{"compound": "Rb2Cu2MnCl6", "space_group": "C2/m", "method": "r2SCAN+U+rVV10 shifted to the HSE06 gap", "threshold energy for direct absorption of 1 per micrometer [eV]": 3.77, "calculated absorption edge offset above Eg [eV]": 0.21, "threshold energy for direct absorption of 10 per micrometer [eV]": 4.40, "direct-transition absorption coefficient α(589 nm) [per μm]": 0.00, "limiting efficiency of a 0.5-micrometre-thick solar cell based on the direct absorption spectrum [%]": 0.4}
{"compound": "CaNiGe2O6", "space_group": "P2_1/c", "method": "r2SCAN+U shifted to the HSE06 gap", "threshold energy for direct absorption of 1 per micrometer [eV]": 5.04, "calculated absorption edge offset above Eg [eV]": 0.83, "threshold energy for direct absorption of 10 per micrometer [eV]": 5.61, "direct-transition absorption coefficient α(589 nm) [per μm]": 0.00, "limiting efficiency of a 0.5-micrometre-thick solar cell based on the direct absorption spectrum [%]": 0.0}
{"compound": "NaCu(SO4)F", "space_group": "C2/c", "method": "r2SCAN shifted to the HSE06 gap", "threshold energy for direct absorption of 1 per micrometer [eV]": 4.39, "calculated absorption edge offset above Eg [eV]": 0.03, "threshold energy for direct absorption of 10 per micrometer [eV]": 4.86, "direct-transition absorption coefficient α(589 nm) [per μm]": 0.00, "limiting efficiency of a 0.5-micrometre-thick solar cell based on the direct absorption spectrum [%]": 0.0}
{"compound": "SCOC", "space_group": "I4/mmm", "method": "r2SCAN shifted to the HSE06 gap", "threshold energy for direct absorption of 1 per micrometer [eV]": 3.54, "calculated absorption edge offset above Eg [eV]": 0.82, "threshold energy for direct absorption of 10 per micrometer [eV]": 3.58, "direct-transition absorption coefficient α(589 nm) [per μm]": 0.00, "limiting efficiency of a 0.5-micrometre-thick solar cell based on the direct absorption spectrum [%]": 0.8}